Q: What does HSE06+D3(BJ) give for SnWMoS6 [Cm, #8] (+2% axial strain along [010] at fixed cross-section)?
A: The calculated direct band gap is 0.995 eV.

Task: estimate the DFT-r2SCAN result for HfTaNb4N6 [P-6m2, #187].
Answer: E_form -1.38 eV/atom

Task: estimate the DFT-PBEsol result for Co3RuGeSi3 [R3, #146].
Answer: D(E) averaged from about 0.2 eV below to about 0.2 eV above EF 0.603 states/eV per atom, spin polarisation near the Fermi level -41.71 %, arithmetic mean of the Voigt and Reuss shear moduli 102.9 GPa, aggregate Young's modulus Y (VRH) 267.4 GPa, c11 353.9 GPa and c12 147.0 GPa

Task: estimate the DFT-HSE06 result for MgZn2S3 [Imm2] (on the lattice of MgZn2Se3).
Answer: calculated direct band gap 3.008 eV

Task: estimate the HSE03+SOC result for Hf2TiN2 [R-3m, #166] ([0001]–[1-100] shear strain: +2.25%).
Answer: calculated band gap 0.00 eV

Task: estimate the vdW-DF-cx result for Co2PtPdSi2 [P4mm, #99] (under uniaxial strain of +2.25% in the [110] direction).
Answer: V/N 12.6 Å³/atom

Q: What does DFT-HSE06 give for Al5N3P2 [R-3m]?
A: The V/N is 10.8 Å³/atom.

Q: What does DFT-PBEsol give for La6LuScO2 [Fm-3m, #225] (-0.5% (001) biaxial strain)?
A: The V/N is 25.6 Å³/atom.

Q: What does r2SCAN+rVV10 give for Mo3SnS7Te [P3m1] (remark: doubtful: it includes the strain energy of another functional's geometry)?
A: The E_form is -0.67 eV/atom.

Q: What does DFT-r2SCAN give for KRbRuSe2Cl4 [I-4m2] (remark: doubtful: two programs disagree under PBEsol)?
A: The lowest optical phonon frequency at Γ (imaginary shown as negative) is -93.48 cm-1.

Task: estimate the MACE-MPA-0 (machine-learned potential) result for D022 TaAl3 [I4/mmm, #139] (+2% (001) biaxial strain) (remark: without LO-TO splitting).
Answer: highest Γ-point phonon frequency 326 cm-1

Task: estimate the WC result for Hf2CSn MAX phase [P6_3/mmc, #194] ([1-100]–[0001] shear strain: +6.75%).
Answer: D(E) averaged from about 0.2 eV below to about 0.2 eV above EF 0.387 states/eV per atom

Task: estimate the HSE12 result for rhombohedral Sb (remark: doubtful: the k-mesh, or the interpolation on it, may be too coarse).
Answer: D(E) averaged from about 0.2 eV below to about 0.2 eV above EF 0.042 states/eV per atom

Task: estimate the PET-OMAD-S (machine-learned potential) result for Si2CSn [Fmm2, #42] (-1.5% (010) biaxial strain).
Answer: lowest optical phonon frequency at Γ (imaginary shown as negative) 138.8 cm-1

Task: estimate the DFT-HSE06 result for BaPt2Li4 [I4/mmm, #139].
Answer: V/N 17.6 Å³/atom

Task: estimate the DFT-r2SCAN result for AgAlTe2 [I-42d] (+0.8% biaxial strain in the (110) plane).
Answer: strain component in the direction normal to (110) -0.715 %